Computed values

| Formula | Space group | Functional | Result |
|---|---|---|---|
| Rb<sub>2</sub>TiSi<sub>3</sub>O<sub>9</sub> | P6<sub>3</sub>/m | r2SCAN meta-GGA | m<sub>e</sub>* along c 1.8 m_e |
| C<sub>16</sub>H<sub>24</sub>Br<sub>4</sub>N<sub>2</sub>Zn | P1 | r2SCAN+rVV10 | m<sub>e</sub>* (3° from [001]) 4.8 m_e; effective electron mass along a direction 11° from [010] 14 m_e; m<sub>e</sub>* at 7° from the (100) plane normal 45 m_e |